Computed values

- cubic AlNi in #221, randomly distributed Mo_Ni substitutional defects, Ni-site fraction 24%, overall site fraction 11.8/100: r2SCAN on PBEsol geometries approximate Ni share of the projected DOS at the Fermi level 59 %, approximate Al share of the projected DOS at the Fermi level 6 %, approximate Mo share of the projected DOS at the Fermi level 35 %
- cubic CoSi2 in #225, randomly distributed Sb_Si substitutional defects, Si-site fraction 4%, overall site fraction 2.9/100: r2SCAN on PBEsol geometries approximate Co share of the projected DOS at the Fermi level 78 %, approximate Si share of the projected DOS at the Fermi level 21 %, approximate Sb share of the projected DOS at the Fermi level 1 %
- cubic Ir in #225, randomly distributed Ag_Ir substitutional defects, 2.9 defects per 100 lattice sites: r2SCAN on PBEsol geometries approximate Ir share of the projected DOS at the Fermi level 99 %, approximate Ag share of the projected DOS at the Fermi level 1 %
- orthorhombic TiSi2 in #70, randomly distributed Cr_Ti substitutional defects, Ti-site fraction 9%, overall site fraction 2.9/100: r2SCAN on PBEsol geometries approximate Ti share of the projected DOS at the Fermi level 72 %, approximate Si share of the projected DOS at the Fermi level 16 %, approximate Cr share of the projected DOS at the Fermi level 12 %